Computed values

sodium ozonide (010) (space group Imm2), 10.8 Å film by r²SCAN -> density of states within about 0.2 eV of the Fermi level 0.346 states/eV per atom
CdHg₄Se₂S₃ (space group C2) by Stillinger-Weber (force field) -> bulk modulus 61 GPa